First-principles data

compound & space group & case & theory & remark & cleavage energy E_cl [J/m^2] \\
\hline
ordered In0.5Ga0.5S & #186 & 2D slab, 1 layer & r2SCAN+D3(BJ) & - & 0.27 \\
InTe & R3m & sheet, 1 layer & r2SCAN+D3(BJ) & doubtful: it includes the strain energy of another functional's geometry & 0.22 \\
NbSe2 & #194 & 2D slab, 1 layer & PBE+D3(BJ) & - & 0.64 \\
γ-GaSe & - & 2D slab, 2 layers & PBE+D3(BJ) & - & 0.31 \\
Sn4S5Se3 & Cm & sheet, 2 layers & PBE+D3(BJ) & - & 0.35 \\
1T-TiSe2 & #164 & 2D slab, 2 layers & LDA & - & 0.34 \\
Ga3Se2S & #8 & 2D slab, 2 layers & PBE+D3(BJ) & - & 0.32 \\
Hf2ZrSe6 & C2/m & sheet, 1 layer & LDA & doubtful: it includes the strain energy of another functional's geometry & 0.29 \\
molysite (FeCl3) & R-3 & sheet, 3 layers & rVV10 & not the ground state & 0.27 \\
ordered W0.5Mo0.5Se2 & #59 & 2D slab, 2 layers & optB88-vdW & - & 0.42 \\
SnSSe & #186 & 2D slab, 2 layers & PET-OMat-S+D3(BJ) (machine-learned potential) & - & 0.36 \\
1T-HfS2 & P-3m1 & sheet, 2 layers & PBE+D3(BJ) & - & 0.41 \\
GeAsSe & Pnna & sheet, 2 layers & PET-OMat-S+D3(BJ) (machine-learned potential) & - & 0.33 \\
MgSn3O4 & Pmm2 & sheet, 1 layer & MACE-MPA-0+D3(BJ) (machine-learned potential) & - & 0.57 \\
Pt3SSe5 & #157 & 2D slab, 3 layers & PBE+D3(BJ) & - & 0.69 \\
Bi4Sb2Te9 & #12 & 2D slab, 2 layers & PET-MAD-S 1.6+D3(BJ) (machine-learned potential) & - & 0.33 \\